{"compound": "Na3Cd2AuO6", "space_group": "C2/m", "method": "HSE06", "calculated smallest valence-to-conduction band separation at the same k-point [eV]": 3.14, "calculated band gap in the presence of spin-orbit coupling [eV]": 2.98, "calculated minimum direct band gap with spin-orbit coupling [eV]": 3.19}
{"compound": "KAg2F4", "space_group": "#15", "method": "HSE06", "calculated smallest valence-to-conduction band separation at the same k-point [eV]": 1.72}